crystal	case	theory	remark	result
m-HfO2	complex of substitutional Sc on the Hf site and substitutional Zr on the Hf site	HSE	-	E_bind (positive = bound) for (Sc_Hf–Zr_Hf)× from Sc_Hf× + Zr_Hf× 0.00 eV; E_bind (positive = bound) for (Sc_Hf–Zr_Hf)′ from Sc_Hf′ + Zr_Hf× 0.02 eV
monoclinic ZrO2	complex of substitutional Cl on the O site and a vacancy on the Zr sublattice	PBE0	Cl_O–v_Zr can rearrange into a lower defect; v_Zr can rearrange into a lower defect	E_bind (positive = bound) for (Cl_O–V_Zr)′′′ from Cl_O• + V_Zr′′′′ 3.15 eV
α-Al2O3	complex of substitutional Cl on the O site and interstitial O	PBE0	-	E_bind (positive = bound) for (Cl_O–O_i)•• from Cl_O• + O_i• 0.06 eV; E_bind (positive = bound) for (Cl_O–O_i)• from Cl_O• + O_i× 0.41 eV; E_bind (positive = bound) for (Cl_O–O_i)′ from Cl_O• + O_i′′ 1.27 eV